First-principles data

B2GP-PLYP-D3(BJ)//ωB97X-D3(BJ) gives gaseous La(SH) (name: (sulfanyl)lanthanum) (remark: not checked against measurements; not a one-electron transition, so may not be a spectrum's first strong band) a vertical ionization energy of 5.63 eV.